DFT results

With DD-r2SCAN, we obtain for Li on the Ga site paired with Al on the Ga site in GaN (M_tot = 3 μ_B at q = +1, M_tot = 2 μ_B at q = 0) (remark: the same atoms are lower as another defect; the spin is unsure) a trap level Et − Ev (0/+1) of 0.32 eV and a donor ionization energy (0/+1) of 3.37 eV.
Calculations on an interstitial Li atom paired with Sr on the Hf site in monoclinic HfO2 [P2_1/c, No. 14] (M_tot = 0 μ_B at q = +1, M_tot = 1 μ_B at q = 0) with hybrid DFT (HSE06) (remark: one charge is never the lowest (negative U)) yield a trap level Et − Ev (0/+1) of 1.32 eV and a donor ionization energy (0/+1) of 4.40 eV.
With DFT (r2SCAN), we obtain for Mg on Al's site in wurtzite AlN [P63mc] (net spin 1 μB at charge 0 and 0 μB at charge -1) (remark: this method missed its lab check) an acceptor ionization energy (-1/0) of 0.29 eV and a trap depth Ec − Et (-1/0) of 4.62 eV. Experimentally, AlN (P63mc) has a defect level above the valence band of 530 meV (for Mg, acceptor, approximate). Experimentally, AlN (wurtzite, P63mc) has a defect level above the valence band of 510 meV (for Mg, acceptor activation energy).
Calculations on Re on the Zr site in HfZrO4 [P2_1, No. 4] (ordered alloy) with r2SCAN with HSE06 band edges (remark: spin-orbit coupling matters here, and is left out; less sure for a partly filled d or f shell; an unsure finite-size correction; the host's gap may be too narrow) yield a trap level Et − Ev (-5/-3) of 4.84 eV and a trap depth Ec − Et (-5/-3) of 0.86 eV.
Calculations on one excess Au atom in organosilicate low-k dielectric (SiCOH) with 1/4 of bridges as CH2 (averaged over the lowest-energy site in each cell) with PBEsol on r2SCAN geometries (remark: not checked against measurements; the glass is a bond-switching model) yield a trap level Et − Ev (-1/+1) of 2.08 eV.
Calculations on an interstitial As atom in Ga3AlP4 [P-43m, No. 215] (ordered alloy) with hybrid DFT (HSE06) (remark: a lower state may be missing; the guest may have taken a host atom's site; this method missed its lab check) yield a trap level Et − Ev (-1/+1) of 1.35 eV and a trap depth Ec − Et (-1/+1) of 0.94 eV.
Calculations on In on Si's site next to Se on Si's site in diamond cubic Si [Fd-3m] (net spin 0 μB at charge +1 and 1 μB at charge 0) with DFT (r2SCAN) (remark: this method missed its lab check) yield a trap level Et − Ev (0/+1) of 0.61 eV and a donor ionization energy (0/+1) of 0.16 eV.
With DD-r2SCAN, we obtain for N on O's site next to Si on Al's site in θ-Al2O3 [C2/m] (in its lowest form at each charge) (remark: its two charges lie on unlike sites or axes; not checked against measurements) a trap level Et − Ev (0/+1) of 2.90 eV, a d(ET − EV)/dp, +1/0 level of -6 meV/GPa and a ∂(E_CBM − ε(+1/0))/∂P of 51 meV/GPa.
With r2SCAN+rVV10 on r2SCAN geometries, we obtain for an extra Ta atom in amorphous Si3N4 (mean over cells' lowest sites) (remark: not checked against measurements; a learned potential made the glass; the guest binds to a flaw of the glass in some cells; inside a band) a trap level Et − Ev (+3/+4) of -0.19 eV.
Calculations on P on O's site in wurtzite ZnO [P63mc] with hybrid DFT (HSE06) (remark: the host's gap may be too narrow; not checked against measurements) yield a trap level Et − Ev (0/+3) of 1.63 eV and a trap depth Ec − Et (0/+3) of 0.91 eV.
Calculations on the O vacancy paired with Sn on the Ga site in β-Ga2O3 (Ga site of CN 6 (mean Ga–O 2.00 Å) plus O site of CN 4 (mean O–Ga 2.01 Å), net spin 1 μB at charge +2, 0 μB at charge +1, metastable at charges +2 and +1) with DFT (r2SCAN) (remark: one charge is never the lowest (negative U); the pair isn't bound at some charges; this method missed its lab check) yield a trap level Et − Ev (+1/+2) of 1.64 eV and a trap depth Ec − Et (+1/+2) of 1.39 eV.
Calculations on the Te_Se substitution with a neighbouring V_Se on the far side of free-standing 1L 2H-WSe2 with r2SCAN+rVV10 (remark: such values missed their lab check) yield an acceptor ionization energy (-1/0) of 1.53 eV, a trap depth Ec − Et (-1/0) of 0.18 eV and a (0/-1) charge transition level relative to the vacuum level of -3.82 eV.
With DFT (r2SCAN), we obtain for In on Sn's site next to N on O's site in rutile SnO2 [P42/mnm] (in its lowest form at each charge) (remark: the pair may not be bound; its two charges lie on unlike sites or axes; not checked against measurements) a trap level Et − Ev (-1/+3) of 0.49 eV, a d(ET − EV)/dp, +3/-1 level of -5 meV/GPa and a ∂(E_CBM − ε(+3/-1))/∂P of 58 meV/GPa.
With hybrid DFT (HSE06), we obtain for Mo on the Ge site in Ge4SeS3 [P-1, No. 2] (chemically ordered alloy, 2i site, 3 S neighbors, mean bond length 2.44 Å) (remark: less sure for a partly filled d or f shell) a trap level Et − Ev (0/+1) of 0.78 eV and a donor ionization energy (0/+1) of 0.86 eV.
With DFT (r2SCAN), we obtain for Ag on the Ga site in CuAu-I ordered InGaAs2 (ordered alloy, ground-state structure in each charge state) (remark: one charge would lose its carrier to a band; not checked against measurements) a trap level Et − Ev (-2/-1) of 0.40 eV, a d(ET − EV)/dp, -1/-2 level of 12 meV/GPa and a ∂(E_CBM − ε(-1/-2))/∂P of 84 meV/GPa.
With r2SCAN with HSE06 band edges, we obtain for interstitial Ta in rhombohedral LaAlO3 [R-3c] (remark: a lower state may be missing; the guest may have taken a host atom's site; spin-orbit coupling matters here, and is left out; less sure for a partly filled d or f shell; r2SCAN misplaces the host's 4f levels; an unsure finite-size correction; the host's gap may be too narrow) a trap level Et − Ev (+4/+5) of 3.27 eV and a trap depth Ec − Et (+4/+5) of 2.05 eV.